DFT results

When MgHgIn2F10 (P-1) is calculated with PBEsol, the electron effective mass is 0.51 m₀.